RPBE on r²SCAN geometries gives Co impurity in OsAl (space group Pm-3m) (chemical potentials bounded by the elemental phases or spontaneous vacancy formation, competing compounds not considered) (remark: the same calculation in r2SCAN missed its lab check; this route is in doubt) an equilibrium Ea for Os-vacancy-assisted diffusion from the ground-state site, Os-rich of 3.93 eV, an activation energy for Al-vacancy-mediated diffusion at equilibrium under Os-rich conditions, referenced to the most stable site of 6.60 eV, an activation energy for Os-vacancy-mediated diffusion at equilibrium under Al-rich conditions, referenced to the most stable site of 3.21 eV and an equilibrium Ea for Al-vacancy-assisted diffusion from the ground-state site, Al-rich of 8.77 eV.